Calculated properties

AgGaAl5 (space group P4/mmm, no. 123) | DFT (PBEsol) | formation energy 0.05 eV atom⁻¹
Mg2CdHgTe4 (space group I-4, no. 82) | DFT (PBEsol) | formation energy -0.54 eV atom⁻¹